Q: What does r²SCAN give for Bi2IrO6 in R3 (remark: with spin-orbit coupling)?
A: The energy above competing phases is 82 meV/atom.

Q: What does r²SCAN give for Cs2AgAu(211) in Fm-3m (remark: perhaps lowered by a distortion)?
A: The surface energy is 0.18 J/m².

Task: estimate the r²SCAN result for V2RuAg in P4/nmm.
Answer: formation energy -0.25 eV per atom

Q: What does r²SCAN give for YRuO4 in P2/c?
A: The calculated band gap is 1.20 eV.